Calculated properties

* IrF6 adsorbed on Ir(111) with an F precoverage of 5.8 nm⁻², surface cell area 1.03 nm²: rev-vdW-DF2 nearest-neighbour F_ads–Ir_surf distance 2.11 Å, longest iridium-fluorine bond length in the adsorbate 2.01 Å